First-principles data

| compound | case | theory | remark | core-level C 1s binding-energy shift (relative to C bonded to 3 H and Al in gaseous AlMeCl2) [eV] | initial-state part of the C 1s shift (relative to C bonded to 3 H and Al in gaseous AlMeCl2) [eV] | final-state (screening) part of the C 1s shift (relative to C bonded to 3 H and Al in gaseous AlMeCl2) [eV] |
|---|---|---|---|---|---|---|
| hydroxylated α-Al$_{2}$O$_{3}$(0001) (15.3 bridging OH/nm²) | C atom (bonded to 3 H and Al) of intact adsorbed AlMeCl2, coverage 0.73 × 10¹⁴ cm⁻² | r²SCAN ΔSCF on r²SCAN+rVV10 geometries | not checked against measurements | -2.60 | -1.69 | -0.91 |